First-principles data

| compound | symmetry | system | method | result | experiment |
|---|---|---|---|---|---|
| hexagonal PtSn | - | +1.5% biaxial strain parallel to (0001) | PBEsol | computed bandgap 0.0 eV | unstrained PtSn (B8_1, P63/mmc): band gap 0 eV (a metal, no gap) |
| Ba2AuBi | Fm-3m | - | PBEsol+D3(BJ) | heat of formation -0.9 eV/atom | - |
| Sc₉NiPd₂ | #71 | - | PBEsol | volume 20 Å³ per atom | - |
| zinc-blende CuO | - | -2.4% [110] uniaxial strain | PBEsol | density of electronic states g(E) within roughly 0.2 eV on either side of the Fermi level 1.157 states/eV per atom; ⟨v_F⟩ 2.813 10⁵ m/s; strain energy 0.968 meV atom⁻¹; uniaxial tensile stress (negative in compression) -1.214 GPa | - |